Simulation summary

| compound | symmetry | theory | formation energy per atom [eV/atom] | observed |
|---|---|---|---|---|
| BiCrAsO6 | C2 | r2SCAN+U | -1.67 | - |
| barium hydride iodide | P4/nmm | r2SCAN+rVV10 | -1.47 | - |
| SnP2S6 | R3 | r2SCAN+rVV10 | -0.37 | - |
| NdBO3 | P-1 | r²SCAN | -3.29 | - |
| trigonal GST-427 | - | r2SCAN+rVV10 | -0.07 | formation enthalpy -134.9 kJ/mol (layered tetradymite-like, 298 K, silver-saturated, extrapolated from 455-505 K, EMF of galvanic cells) |
| perovskite LiNiH3 | - | r²SCAN | -0.29 | - |
| Ba3Al10GeO20 | C2/m | r²SCAN | -3.21 | - |
| CuAuF6 | R-3 | r²SCAN | -1.37 | - |
| platinum dioxide | Pa-3 | r²SCAN | -0.57 | PtO2 (phase not stated): formation enthalpy -133.98 kJ/mol, or -0.46287 eV/atom (298 K) |
| KV(HPO3)2 | Cmc2_1 | r2SCAN+U | -2.10 | - |
| zircon-type samarium arsenate | - | r²SCAN | -2.60 | - |
| Ba3FeNb2O9 | C2/m | r2SCAN+U | -3.09 | - |
| Zn2ScSbO6 | R3 | r²SCAN | -2.18 | - |
| Cu6TaNbS8 | P-4m2 | r²SCAN | -0.72 | - |
| CuNiCr4Se8 | F-43m | r²SCAN | -0.70 | - |
| Zn4O3S | I-42m | r²SCAN | -1.41 | - |